First-principles data

According to HSEsol, I_S (site 1 of 3) in TiPt4S3Se7 [P3m1, no. 156] (site fraction 1/9) has a density of states within about 0.4 eV of the Fermi energy of 0.193 states/eV per atom.